DFT results

When interstitial H near the interface of Al2O3 on GaN(0001) (0.6 Å into the amorphous Al2O3 from interface 1, the Ga face, (0001), of GaN against Al2O3, bonded to 1 O at charge +1, bonded to 1 Al at charge -1) is calculated with r2SCAN (remark: one site in one model; its depth differs with its charge; the same calculation in HSE06 missed its lab check), the U_eff = E(q+1) + E(q−1) − 2E(q) at q = 0 is -3.48 eV.
When a Ga atom (bonded to 4 O; 3.50 Å from the defect) at an O vacancy (charge +2; the missing O was bonded to 1 In, 1 Ga and 2 Zn; nearest metals Ga at 2.0 Å, Zn at 2.1 Å, Zn at 2.2 Å, In at 2.4 Å and Ga at 3.5 Å) in amorphous InGaZnO₄ (a-InGaZnO₄) is calculated with r2SCAN (remark: not checked against measurements; a learned potential made the glass; without the cell's charged background, about 0.2 eV higher per unit of positive charge; with the core hole its sign may differ), the initial-state Ga 1s core-level binding energy shift relative to the Ga average in the defect-free film is 0.22 eV and the initial-state Ga 1s core-level binding energy shift relative to the same atom in the defect-free structure is 0.17 eV.
When the hydrogen interstitial in alpha-Ge (at the measured lattice, charge -1, C3v symmetry, local vibrational mode: the highest of 2, mainly a stretch of Ge-H) is calculated with r2SCAN (remark: the cell may be too small), the KE(defect H)/KE(mode) is 0.99 and the tilt of the defect H atom's oscillation direction away from ⟨111⟩ is 0 degrees.
We ran DD-PBE0 on a-InGaZnO (In:Ga:Zn = 3:1:1) with one O atom replaced by N (O site originally coordinated by Zn (2.07 Å) and three In (2.12, 2.16 and 2.22 Å)) (remark: a learned potential made the glass; not checked against measurements, and a related check on crystals missed; a single hole may be bound too weakly; one site in one model) and found that its (+/0) charge transition level below the CBM is 0.86 eV, its (0/-) charge transition level below the CBM is 1.49 eV, its (+/0) charge transition level above the VBM is 2.26 eV and its (0/-) charge transition level above the VBM is 1.63 eV.
We ran harmonic transition-state theory on r2SCAN+rVV10//rev-vdW-DF2 on the reaction CH₃CH₂OH* + Br* → CH₃CH₂O* + HBr* on the W(110) surface (remark: the same calculation in rev-vdW-DF2 missed its lab check on barriers) and found that its log10 of the site-normalized forward rate constant in s⁻¹ at unit coverages, 200 °C is -0.9, its log10 of the site-normalized forward rate constant in s⁻¹ at unit coverages, 300 °C is 1.6, its log10 of the site-normalized forward rate constant in s⁻¹ at unit coverages, 400 °C is 3.3 and its log10 of the reverse rate constant in s⁻¹ at 300 °C, per site at unit coverages is 9.7.
We ran scalar-relativistic LDA on a single gas-phase pair of neutral Cl and Fe atoms (lowest electronic state found, classical scattering, repulsive part of the potential, vs. center-of-mass energy) (remark: not checked against measurements) and found that its diffusion cross section at 100 eV is 2.91 Å², its diffusion cross section at 300 eV is 1.77 Å², its diffusion cross section at 1000 eV is 0.921 Å² and its diffusion cross section at 3000 eV is 0.433 Å².
We ran PBEsol + Boltzmann transport on Sm-type Li and found that its ρ_a(373 K), phonon-limited is 13.3 uOhm cm, its phonon-limited electrical resistivity along c at 373 K is 12.6 uOhm cm and its direction-averaged phonon-limited resistivity at 373 K is 13.0 uOhm cm.
When the reaction TaCp(CO)4(g) + 3 Al(CH3)3(g) → Al3Ta(s) + CpH(g) + 5/2 C2H4(g) + 4 CO(g) + 4 CH4(g) is calculated with rev-vdW-DF2 (remark: this method missed its lab check, putting depositions too far uphill), the electronic energy of reaction is 2.63 eV, the ΔG_rxn (200 °C, each gas at 1 bar) is -1.56 eV, the ΔG_rxn (300 °C, each gas at 1 bar) is -2.39 eV and the ΔG_rxn (400 °C, each gas at 1 bar) is -3.19 eV.
We ran r2SCAN on HSE06 geometries on a native oxygen interstitial in monoclinic ZrO₂ (No. 14) (charge -1, spin 1/2, about C1 symmetry, nucleus: Zr with 7 O at 2.06 to 2.29 Å, 3.19 Å from the atom with the most spin) (remark: this charge is never the stable one; the isotropic part is numerically unsure by about 3 MHz; the isotropic part lacks core polarization; in a test radical the isotropic part was over 25% off the all-electron value) and found that its ⁹¹Zr isotropic hyperfine coupling constant is 6.25 MHz.
When the reaction Ru(Cp)* + O* → Ru* + cyclo[CH(O)CHCHCHCH]* on Ru(10-11) is calculated with rev-vdW-DF2 (remark: this method missed its lab check; the path may rise further; a lower path, on which other bonds change too, may exist; only an estimate, as no saddle converged), the activation barrier with respect to the separately adsorbed reactants is 2.49 eV.
When the reaction (EtCp)* → cyclo[C(CH2CH2)CHCHCHCH]* + H* on Mo(110) is calculated with optB88-vdW//rev-vdW-DF2 (remark: not checked against measurements), the reaction energy at infinite separation of the adsorbed species is -0.47 eV.
We ran r2SCAN+rVV10 on the etch step (*N)2(*NH)Ti(NH2) + HCl(g) → (*N)2(*NH)TiCl + NH3(g) (HCl replacing NH2; Ti in place of the reacting Si atom) on β-Si₃N₄(0001) surface with 6.0 NH₂ groups and 6.0 NH groups per nm² (computational cell spanning 1.50 nm² in the surface plane) (remark: the saddle covers only a later part of the step; charges from the smooth valence density) and found that its atoms-in-molecules charge on the reacting titanium atom in the transition structure is 2.08 e, its atoms-in-molecules charge on the reacting nitrogen atom in the transition structure is -1.32 e, its atoms-in-molecules charge on the reacting chlorine atom in the transition structure is -0.75 e and its atoms-in-molecules charge on the reacting hydrogen atom in the transition structure is 0.43 e.
We ran r2SCAN+rVV10 on cation-codoped polar orthorhombic Hf₀.₅Zr₀.₅O₂ containing Ge (6.25% of cation sites) and Ti (6.25% of cation sites) (fully relaxed Hf₁₄Zr₁₄Ge₂Ti₂O₆₄ supercell, one special quasi-random structure) (remark: not checked against measurements) and found that its tr(ε_∞)/3 is 4.96.
When an oxygen monovacancy complexed with a tin substitutional on silicon in low quartz (SiO₂) (spin magnetic moments of 1 and 0 μB in charge states +1 and 0, respectively) is calculated with HISS (remark: one charge is never the lowest (negative U); one vibration describes it poorly; other motions may carry the capture; such barriers missed their lab check, and real ones can be far lower), the Marcus barrier for electron capture in charge state +1 is 1.64 eV.
When wurtzite AlN with substitutional Mg (2.08% of cations) and substitutional O (2.08% of anions) (zero stress, one Al₄₇MgN₄₇O special quasirandom structure (SQS), single-domain) is calculated with HSE06 (remark: the same calculation in r2SCAN+rVV10 missed its lab check), the piezoelectric modulus d33 is 5.5 pm/V, the piezoelectric modulus d31 is -2.2 pm/V, the piezoelectric modulus d15 is -2.7 pm/V and the effective piezoelectric coefficient d33,f of a clamped film along c is 4.18 pm/V.
When an isolated pair of neutral Na atoms (lowest electronic state found, spin-unrestricted) is calculated with scalar-relativistic r2SCAN, the net number of unpaired electrons at 2.6 Å is 0.00.
When the first transition state in the aqueous cleavage of the In-O bond of In(OH)2(H2O)-OZn(OH)(H2O)2 (a cluster model of an oxide of In, Ga, Zn or Sn, such as IGZO or ITO) by HF (3 further explicit waters, etchant at 1 mol/L, a path on which the metal first binds the new group; at this point: In-F forms) is calculated with ωB97M-V/SMD//B3LYP-D4, the Wiberg bond order (WBO) of the indium–oxygen bond to the leaving group is 0.39, the IAO charge on the central In atom is 1.59 e, the intrinsic atomic orbital (IAO) charge of the departing oxygen is -0.98 e and the In-F WBO (bond being formed) is 0.10.
When the F⁻-assisted Si–O hydrolysis step in the aqueous etching of SiO₂ (modeled by the Si(OH)₂F-OSi(OH)₃ cluster) (associative attack at 1 molar etchant, with 3 more water molecules included explicitly) is calculated with r2SCAN-D4/SMD//B3LYP-D4 (remark: this method missed its lab check; the change with temperature is unreliable), the log10 of the per-bond transition state theory rate in s⁻¹ at 80 °C in 1 M etchant is 3.7.
When the reaction MoO2Cl2 → MoO2Cl* + Cl* on OH-terminated wurtzite ZnO(0001) with a bridging hydroxyl density of 5.6 nm⁻² (1.08 nm² supercell, gas pressure 10 Pa) is calculated with transition-state theory on r2SCAN+rVV10 (remark: this method missed its lab check on sticking probabilities; a higher saddle may lie on the way; a lower path may exist; includes a rearrangement of the surface; other bonds change too; the polar slab has an unscreened field), the Arrhenius activation energy for reaction from the adsorbed state (250 °C) is 0.20 eV, the lg(A/s⁻¹) for the forward reaction of the adsorbed reactant, T = 250 °C is 12.7, the decadic logarithm of the rate coefficient in s⁻¹ for reaction out of the adsorbed state at 250 °C is 10.8 and the log10 of the one-way (forward) rate per site in s⁻¹ at 250 °C, with no reverse reaction is 4.2.
We ran r2SCAN on monoclinic (P21/c) Hf0.5Zr0.5O2 with Ga on 6.25% of the cation sites, Sc on 6.25% of the cation sites and compensating vacancies on 3.12% of the O sites (stress-free, one quasi-random Hf14Zr14Ga2Sc2O62 cell) (remark: not checked against measurements; a more distorted form of the stress-free polar phase is lower) and found that its energy above the polar orthorhombic phase (Pca2_1) is -50.3 meV per formula unit.
When a single Zr atom adsorbed on Zr(0001) is calculated with r2SCAN+rVV10 (remark: this method missed its lab check on barriers; the slab's magnetism may be an artefact), the minimum activation energy for surface diffusion by hopping is 0.078 eV.
We ran r2SCAN+rVV10 on the GaN(0001) surface precovered with 3/4 ML OH and 1/4 ML H₂O atop Ga, with 7.6 HF per nm² then adsorbed (simulation cell with a 1.05 nm² cross-section parallel to the surface) (remark: a rebuilt layer, which a real surface needn't reach; from a provisional projection; the polar slab has an unscreened field; the starting surface has a lower form) and found that its avg. ICOHP (Ga–N back bonds, intact), before modification, surface Ga binding 1 added F is -5.61 eV and its mean ICOHP per intact Ga–N back bond in the modified surface, surface Ga carrying 1 added F is -5.63 eV.
We ran r2SCAN+rVV10 on the reaction Si-N + H2O → Si-OH + H-N of one molecule with one Si-N bond in amorphous silicon nitride with 20 at.% incorporated H (SiN:H, simulated as Si₄₄N₆₂H₂₆) (product of attack at the Si of one SiN4 unit, on a typical 1.71 Å bond whose leaving N was shared by 3 Si at 111° and 131° to it) (remark: the glass is a bond-switching model; other bonds change too; the attacked bond doesn't fully break) and found that its d(Si–N) between the attacked and leaving atoms is 1.86 Å, its Si–O_mol distance at the attacked Si is 1.88 Å, its distance between the attacking molecule's oxygen and the transferring hydrogen is 2.12 Å and its d(N_leaving–H_transferred) is 1.05 Å.
When an O atom (neighbours Ga at 1.82 Å (which has 3 O), Ga at 1.86 Å (5 O), In at 2.11 Å (6 O); 3.04 Å from the defect) at an O vacancy (charge +1; the missing O was bonded to 1 Ga and 2 Zn; nearest metals Ga at 1.8 Å, Zn at 2.0 Å, Zn at 2.3 Å, Ga at 3.2 Å and Ga at 3.5 Å) in amorphous oxide with a metal composition of In:Ga:Zn = 1:4:1 is calculated with LAK on r2SCAN geometries (remark: a learned potential made the glass; this form is never the stable one in HSE06), the s-projected atomic spin population (PAW sphere) is 0.005 electrons and the on-site p spin magnetisation within the PAW radius is 0.033 electrons.